| Compound | Symmetry | Method | Unscreened Drude plasma energy [eV] | Minimum principal-axis bare plasma energy ħω_p,min [eV] | Energy of the lowest-lying plasmon [eV] | Plasmonic quality factor −ε_1/ε_2 at 633 nm | Solar absorptance at zero transmittance [%] | T_vis of a 10 nm film [%] |
|---|---|---|---|---|---|---|---|---|
| Ga2Ni4Y2Ba | C2/m | r2SCAN | 3.14 | 2.29 | 12.01 | 0.13 | 42 | 28 |